Computed values

crystal; symmetry; case; functional; remark; result
C₂Mo₃N₃Ta₂; #156; substitutional Nb on the Mo site (site 1 of 3), 1 in 12; MS-B86bl; -; near-Fermi-level density of states (DOS, window half-width ≈ 0.4 eV) 0.199 states/eV per atom
FeNb₆Sn₂; #157; -; DFT (PBEsol); -; near-Fermi-level density of states (DOS, window half-width ≈ 0.4 eV) 0.796 states/eV per atom
GeSi₂Ti₃Zr₃; #157; substitutional Ta on the Ti site, 1 in 9; DFT (r2SCAN); -; near-Fermi-level density of states (DOS, window half-width ≈ 0.4 eV) 0.596 states/eV per atom
GaNV₃; #63; neutral missing vanadium atom (site 2 of 2), 30-atom cell; HLE17; -; near-Fermi-level density of states (DOS, window half-width ≈ 0.4 eV) 0.819 states/eV per atom
L21 CrRu₂Sn; -; -; hybrid DFT (HSE06); not the ground state; "near-Fermi-level density of states (DOS, window half-width ≈ 0.4 eV) 0.210 states/eV per atom; spin polarization near the Fermi level 70.12 %; largest on-site spin moment 2.857 μB"
CaMg4Rh; Pmma; neutral Mg vacancy (5-fold site), 24-atom cell; DFT (r2SCAN); -; near-Fermi-level density of states (DOS, window half-width ≈ 0.4 eV) 0.502 states/eV per atom
GePd₉Zr₂; #123; neutral antisite Zr on the Pd sublattice (site 4 of 4), 24-atom cell; r2SCAN+SOC; -; near-Fermi-level density of states (DOS, window half-width ≈ 0.4 eV) 0.345 states/eV per atom
Ga₂GeSiSr₃; #5; substitutional Sb on the Ge site, 1 in 5; r2SCAN+D3(BJ); -; near-Fermi-level density of states (DOS, window half-width ≈ 0.4 eV) 0.296 states/eV per atom
Hf₂O₈TiW; #6; substitutional Nb on the Hf site (site 1 of 2), 1 in 4; DFT (r2SCAN); -; "near-Fermi-level density of states (DOS, window half-width ≈ 0.4 eV) 0.269 states/eV per atom; spin polarization near the Fermi level 61.25 %; largest on-site spin moment 1.015 μB"
S₂Se₂SnV; #164; -; DFT (r2SCAN); -; "near-Fermi-level density of states (DOS, window half-width ≈ 0.4 eV) 0.315 states/eV per atom; spin polarization near the Fermi level 82.42 %; largest on-site spin moment 1.377 μB"
CHf₈N₅; #1; -; HSEsol; -; near-Fermi-level density of states (DOS, window half-width ≈ 0.4 eV) 0.387 states/eV per atom
Cu₃Rh; #139; -; r2SCAN+rVV10; -; near-Fermi-level density of states (DOS, window half-width ≈ 0.4 eV) 0.789 states/eV per atom
Al₃MoRu₄; #123; neutral missing Ru atom, 32-atom cell; LAK; -; near-Fermi-level density of states (DOS, window half-width ≈ 0.4 eV) 0.376 states/eV per atom
Ir₂La₂Ni; #12; -; DFT (PBEsol); -; near-Fermi-level density of states (DOS, window half-width ≈ 0.4 eV) 0.664 states/eV per atom
Ca₃S₈Sc₃Zn; #166; -; DFT (r2SCAN); -; near-Fermi-level density of states (DOS, window half-width ≈ 0.4 eV) 0.225 states/eV per atom
AgCo₄Ta; #216; -; DFT (r2SCAN); -; "near-Fermi-level density of states (DOS, window half-width ≈ 0.4 eV) 0.960 states/eV per atom; spin polarization near the Fermi level -53.89 %; largest on-site spin moment 1.582 μB"
In₆LaNi₄; #121; -; BEEF-vdW; -; near-Fermi-level density of states (DOS, window half-width ≈ 0.4 eV) 0.481 states/eV per atom
CNNbTi; #12; substitutional Sn on the Ti site (next to 5 C and 1 N), 1 in 12; DFT (PBEsol); -; near-Fermi-level density of states (DOS, window half-width ≈ 0.4 eV) 0.358 states/eV per atom
NbTi₅Zn₆; #71; -; HSEsol; -; "near-Fermi-level density of states (DOS, window half-width ≈ 0.4 eV) 0.403 states/eV per atom; spin polarization near the Fermi level 12.42 %; largest on-site spin moment 0.867 μB"
CuIn; #87; -; DFT (PBEsol); -; near-Fermi-level density of states (DOS, window half-width ≈ 0.4 eV) 0.371 states/eV per atom
InSb₂Zr; #38; neutral H in an interstitial position, 24-atom cell; r2SCAN+D3(BJ)-ATM+SOC; -; near-Fermi-level density of states (DOS, window half-width ≈ 0.4 eV) 0.327 states/eV per atom
GaSb₃SnZn; #44; -; HSEsol; -; near-Fermi-level density of states (DOS, window half-width ≈ 0.4 eV) 0.034 states/eV per atom
LaB2C; R-3m; neutral La vacancy (3-fold site), 48-atom cell; hybrid DFT (HSE06); -; near-Fermi-level density of states (DOS, window half-width ≈ 0.4 eV) 0.238 states/eV per atom
Co₂FeNi₄Pd; #115; neutral antisite Ni on the Fe sublattice, 32-atom cell; BEEF-vdW; -; "near-Fermi-level density of states (DOS, window half-width ≈ 0.4 eV) 1.170 states/eV per atom; spin polarization near the Fermi level -68.60 %; total spin moment ms of the cell 33.68 μB; largest on-site spin moment 2.726 μB"
GeNZr₃; #63; substitutional O on the N site, 1 in 6; r2SCAN+D3(BJ)-ATM; -; near-Fermi-level density of states (DOS, window half-width ≈ 0.4 eV) 0.413 states/eV per atom
BRh₃Sn; #140; substitutional Ga on the Sn site, 1 in 6; rMS-RPBEl; -; near-Fermi-level density of states (DOS, window half-width ≈ 0.4 eV) 0.522 states/eV per atom
Al₄Co₂TaTi; #99; -; HISS; -; near-Fermi-level density of states (DOS, window half-width ≈ 0.4 eV) 0.372 states/eV per atom
dicalcium cuprate (Ca₂CuO₃); #71; -; MS-B86bl; -; near-Fermi-level density of states (DOS, window half-width ≈ 0.4 eV) 0.126 states/eV per atom
N₂SiSnTi₄; #187; substitutional O on the N site, 1 in 8; DFT (PBEsol); -; near-Fermi-level density of states (DOS, window half-width ≈ 0.4 eV) 0.579 states/eV per atom
Ga₆RhSr; #123; neutral missing Rh atom, 32-atom cell; hybrid DFT (HSE06); -; near-Fermi-level density of states (DOS, window half-width ≈ 0.4 eV) 0.272 states/eV per atom
Ge₃Si₅Ti₇W; #6; neutral missing Ge atom (next to 2 Ge, 2 Si, 7 Ti and 1 W), 32-atom cell; DFT (r2SCAN); -; near-Fermi-level density of states (DOS, window half-width ≈ 0.4 eV) 0.650 states/eV per atom
Cr₄GaNb; #216; substitutional Sn on the Ga site, 1 in 4; AM05; -; near-Fermi-level density of states (DOS, window half-width ≈ 0.4 eV) 0.636 states/eV per atom